{"formula": "2H-MoTe₂", "case": "B_Te", "xc": "DD-RSH-CAM", "distance from the B atom to its nearest neighbour, Mo (charge 0) [Å]": 2.10, "displacement of the B atom from the lattice site (charge 0) [Å]": 1.15}
{"formula": "molybdenite (MoS₂)", "sg": "P6₃/mmc", "case": "B_S", "xc": "DD-RSH-CAM", "distance from the B atom to its nearest neighbour, Mo (charge 0) [Å]": 2.08, "displacement of the B atom from the lattice site (charge 0) [Å]": 0.62}